First-principles data

According to rev-vdW-DF2, the reaction Rh(EtCp)(chd)* → Rh(EtCp)* + chd* on Rh(211) precovered with 7.9 NH per nm² (1.78 nm² cell, chd: 1,3-cyclohexadiene) has a Rh-C distance in the transition state (breaking bond) of 2.59 Å, a magnitude of the transition state's imaginary frequency (rigid slab) of 180 cm-1, a net Bader charge on the adsorbate in the transition state of -0.39 e and a zero-point correction to the forward barrier of -0.18 eV.